DFT results

Within harmonic transition-state theory on optB88-vdW//rev-vdW-DF2, the elementary step CH3C(CH)CHC(CH)CH3* + O* → CH3C(C)CHC(CH)CH3* + OH* on Ru(10-15) (remark: the same calculation in rev-vdW-DF2 missed its lab check on barriers) is found to have a log10 of the forward rate constant in s⁻¹ (200 °C, per site at unit coverages) of 3.0, a log10 of the forward rate constant in s⁻¹ (300 °C, per site at unit coverages) of 4.8, a log10 of the forward rate constant in s⁻¹ (400 °C, per site at unit coverages) of 6.1 and a log10 of the backward rate constant in s⁻¹ (300 °C, per site at unit coverages) of 2.6.
the dissociation step H2(a) → 2 H(a) over Mo(110) with an adlayer of 4.5 N(CH3)2 per nm² (1.12 nm² cell) was studied in harmonic transition-state theory on optB88-vdW//rev-vdW-DF2 (remark: the same calculation in rev-vdW-DF2 missed its lab check on clean surfaces' barriers; it may split as it lands; the layer rearranges into a higher form than its reference, and a lower one may exist; no saddle, as the path falls straight to the products), where its log10 of the forward rate constant in s⁻¹ (200 °C) equals 9.8, its log10 of the forward rate constant in s⁻¹ (300 °C) equals 9.8 and its log10 of the forward rate constant in s⁻¹ (400 °C) equals 9.8.